In the lab, Mg0.5Zn0.5O (alloy) shows a band gap of 4.5 eV (film).
Q: What does DFT-PBE give for neutral Li in an interstitial position (Liᵢ) in MgZnO₂ (R3̄m) (supercell of 28 atoms)?
A: The computed maximum gap around the Fermi energy is 2.362 eV and the computed energy gap between occupied and unoccupied states is 0.000 eV.

Task: estimate the DFT-PBE result for a thin film exposing the (111) face of copper (~8 Å thick).
Answer: density of states N(E) averaged over approximately E_F ± 0.2 eV 0.338 states/eV per atom

Q: What does optB86b-vdW give for the (110) surface of PtAgCuZn (Pmm2) (11.2 Å film) (remark: doubtful: it includes the strain energy of another functional's geometry)?
A: The surface formation energy is 1.3 J/m².

Task: estimate the DFT-PBEsol result for the (11-20) surface of MgSiAs2 (P3m1) (6.0 Å film).
Answer: mean nearest-neighbor separation 2.402 angstrom, film thickness (nucleus to nucleus) 4.785 angstrom and shortest interatomic contact 2.290 angstrom

Task: estimate the DFT-PBE result for the (100) facet of matlockite-type SrFCl (P4/nmm) (10.4 Å thick layer).
Answer: computed direct gap E_g,dir 5.151 eV

Q: What does DFT-PBEsol give for TaNb₂P₃ (Fdd2) (remark: doubtful: it includes the strain energy of another functional's geometry)?
A: The ΔH_f is -1.1 eV per atom.

Q: What does PBE+D4 give for Mg₂AgAu (P4/mmm)?
A: The density of states N(E) averaged over approximately E_F ± 0.4 eV is 0.275 states/eV per atom.

Q: What does DFT-PBE give for the (101) facet of strontium iron arsenide (I4/mmm) (3.8 Å thick layer)?
A: The electron affinity χ is 4.3 eV.

Task: estimate the DFT-PBEsol result for Ru₄GeSi₃ (R3).
Answer: a-axis lattice constant 6.654 angstrom and c 8.249 angstrom

Task: estimate the DFT (LDA) result for the (0001) surface of Na3As-type Rb3As (P63/mmc) (16.3 Å film) (remark: doubtful).
Answer: density of states N(E) averaged over approximately E_F ± 0.2 eV 0.164 states/eV per atom

Q: What does rev-vdW-DF2 give for the (100) surface of VCo3 (I4/mmm) (5.2 Å film) (remark: doubtful)?
A: The work function Φ is 4.8 eV.

Task: estimate the LAK result for PdTa₂S₄TeSe (Cm) (remark: doubtful: it includes the strain energy of another functional's geometry).
Answer: ΔH_f -0.8 eV per atom

Q: What does DFT-PBE give for a vanadium-for-Cr substitution (site 2 of 3) in Cr₅Te₈ (P3̄m1) (10% V doping)?
A: The a-axis lattice constant is 7.896 angstrom, the c is 6.095 angstrom, the average nearest-neighbor distance at the 8-coordinate dopant site is 2.816 angstrom and the ΔV_atom/V_atom is -0.533 %.

Q: What does DFT-PBEsol give for WSiC₂ (R3m)?
A: The mean atomic volume is 12 Å³ per atom.

Task: estimate the PBEsol+U result for 1T-Li₂MnO₂.
Answer: computed bandgap 2.6 eV

Task: estimate the PW91 result for a Sc-for-Hf substitution (ScHf) (next to 4 Al, 6 Hf and 2 Zr) in Hf₂ZrAl (Pmm2) (site fraction 1/16) (remark: doubtful: it includes the strain energy of another functional's geometry).
Answer: substitutional energy 0.0 eV

Q: What does PBE+D3(BJ) give for a freestanding sheet of 2H-WSSe (P6₃mc) (3-layer)?
A: The reciprocal of the direction-averaged inverse hole effective mass is 1.012 m₀.

Task: estimate the DFT-PBE result for B2 TiCo.
Answer: mean atomic volume 13 Å³ per atom

Task: estimate the DFT-PBE result for neutral C in an interstitial position (Cᵢ) in cobalt ditelluride (Pnnm) (tellurium-rich, 24 atoms/cell) (remark: doubtful: it includes the strain energy of another functional's geometry).
Answer: energy of formation 4.2 eV

Task: estimate the DFT-PBE result for an Ag-for-Zn substitution (AgZn) in Cd₃ZnS₂Se₂ (P3m1) (site fraction 1/4) (remark: doubtful: it includes the strain energy of another functional's geometry).
Answer: substitutional energy 1.7 eV

Task: estimate the HSE06@PBE result for a freestanding sheet of Mo₂SSe₃ (P2/m) (2-layer).
Answer: computed bandgap 1.6 eV

Q: What does DFT-r2SCAN give for a Br-for-Te substitution (BrTe) in rock-salt lead monotelluride (site fraction 1/16)?
A: The a-axis lattice constant is 6.539 angstrom, the average nearest-neighbor distance at the 6-coordinate dopant site is 3.341 angstrom and the ΔV_atom/V_atom is 0.181 %.

Task: estimate the DFT (LDA) result for a neutral Te vacancy (VTe) (site 1 of 3) in Mo₂STe₃ (P3m1) (supercell of 24 atoms).
Answer: computed energy gap between occupied and unoccupied states 0.042 eV

Q: What does MACE-MPA-0 (machine-learned potential) give for the (112̄0) facet of CaMn₂PAs (P3m1) (3.7 Å thick layer)?
A: The surface formation energy is 1.0 J/m².